First-principles data

## an adlayer of atomic C on Si-terminated NiSi2(111), 1.15 nm² cell
rev-vdW-DF2 results
remark: not checked against measurements; the surface itself rearranges; may be far too high, as forms that rebuild the surface were set aside
E_f per adsorbate at 7.8 nm⁻² (average, referenced to CH4(g) and H2(g)): 2.41 eV